RPBE//r²SCAN+rVV10 gives the etch reaction NiCl2(s) + CH4(g) → NiCl(CH3)(g) + HCl(g) of bulk NiCl2 (space group R-3m) (remark: only r2SCAN+rVV10 has a lab check's verdict) a total reaction energy per atom removed of 2.69 eV.